When SnCuLa₃Se₇ (P6₃, No. 173) is calculated with r²SCAN+rVV10, the ΔEQ(¹¹⁹Sn) is 0.19 mm/s.
We ran r²SCAN+rVV10 on SnLa₃N (Pm3̄m, No. 221) and found that its ΔEQ(¹¹⁹Sn) is 0.00 mm/s.